ScZr4 in I4/m was studied in DFT (PBEsol), where its formation energy equals 0.02 eV per atom.
Ir2Hg5 in C2/m was studied in r2SCAN meta-GGA, where its formation energy equals 0.27 eV per atom.